At the rev-vdW-DF2 level, MoWTe4 (space group P-6m2) shows a ΔEf of -0.15 eV per atom. According to DFT-PBE, Ga3Al2N2As3 (space group R3m) has a ΔEf of -0.30 eV per atom. According to PBE+U, K2Co3O4 (space group C2/c) has a ΔEf of -1.38 eV per atom. At the LAK level, B2 FeSi shows a ΔEf of 0.05 eV per atom. In experiments on FeSi (P213), the formation enthalpy is -78.5 kJ/mol (298 K). According to DFT (LDA), cubic perovskite BaMoO3 (space group Pm-3m) (remark: doubtful: it includes the strain energy of another functional's geometry) has a ΔEf of -2.81 eV per atom. As measured, it has a formation enthalpy of -1234 kJ/mol. At the DFT-PBE level, SnPb7 (space group Pmm2) shows a ΔEf of 0.23 eV per atom. According to MACE-MPA-0 (machine-learned potential), Sc2PI3 (space group P4/mmm) has a ΔEf of -0.94 eV per atom. At the SevenNet-l3i5 (machine-learned potential) level, Sn2GeSi3N8 (space group Pm) shows a ΔEf of -0.42 eV per atom. According to WC, SnPtS2Se2 (space group Pm) (remark: doubtful: it includes the strain energy of another functional's geometry) has a ΔEf of -0.38 eV per atom. According to LAK, MgZn4S3Se2 (space group R3m) (remark: doubtful: it includes the strain energy of another functional's geometry) has a ΔEf of -1.12 eV per atom. According to PBE+D3(BJ), CaGa5 (space group F-43m) (remark: doubtful: it includes the strain energy of another functional's geometry) has a ΔEf of -0.22 eV per atom. According to DFT-PBE, Pt2CoNiSi4 (space group Pm) has a ΔEf of -0.60 eV per atom. According to DFT-r2SCAN, Ti2SiGe3 (space group Pc) has a ΔEf of -0.42 eV per atom. According to PBE+D3, GaInSb2 (space group F-43m) has a ΔEf of -0.13 eV per atom. At the vdW-DF-cx level, Pb3Hg2Se5 (space group C2/m) shows a ΔEf of -0.45 eV per atom. At the SevenNet-l3i5 (machine-learned potential) level, Sc2AlBi3 (space group P-6m2) shows a ΔEf of -0.30 eV per atom. According to optB88-vdW, Pt2NiSi6 (space group Immm) has a ΔEf of -0.29 eV per atom. At the rev-vdW-DF2 level, a 2D form of SnSc2Se4 shows a ΔEf of -1.28 eV per atom. At the LAK level, GeCP2H5I3 (space group Amm2) (remark: doubtful: it includes the strain energy of another functional's geometry) shows a ΔEf of 0.02 eV per atom. At the PBE+U level, Gd2NiAl3 (space group P6_3/mmc) shows a ΔEf of -0.50 eV per atom. At the TPSS level, γ-Ge3N4 (remark: doubtful: it includes the strain energy of another functional's geometry) shows a ΔEf of 0.05 eV per atom. In the lab, Ge3N4 (phase not stated) shows a formation enthalpy of -15.1 kcal/mol (298 K). According to AM05, Cu2BiSbTe4 (space group P2_1/m) (remark: doubtful: it includes the strain energy of another functional's geometry) has a ΔEf of -0.05 eV per atom. According to DFT-PBEsol, FeCu3 (space group P4/mmm) has a ΔEf of 0.20 eV per atom. According to DFT-r2SCAN, Mn2Fe3Co3 (space group Pmm2) (remark: doubtful: it includes the strain energy of another functional's geometry) has a ΔEf of 0.40 eV per atom. At the rVV10 level, Cu2Ge2Se2TeS (space group Pm) shows a ΔEf of -0.13 eV per atom. According to DFT-PBE, Mn3GaN (space group Pm-3m) (remark: doubtful: it includes the strain energy of another functional's geometry) has a ΔEf of -0.24 eV per atom. At the r2SCAN+rVV10 level, VPtS2Se2 (space group P2/m) (remark: doubtful: it includes the strain energy of another functional's geometry) shows a ΔEf of -0.64 eV per atom. According to rev-vdW-DF2, InGa2N3 (space group Imm2) has a ΔEf of -0.37 eV per atom. According to DFT-PBEsol, Cd3Ga5 (space group Pmm2) has a ΔEf of 0.05 eV per atom. At the PBE+D3(BJ) level, La2GaAlO6 (space group P4/mcc) (remark: doubtful: it includes the strain energy of another functional's geometry) shows a ΔEf of -3.13 eV per atom. According to rev-vdW-DF2, B2NP (space group P-6m2) has a ΔEf of 0.11 eV per atom. According to r2SCAN+D3(BJ), In4Se3S (space group P3m1) has a ΔEf of -0.69 eV per atom.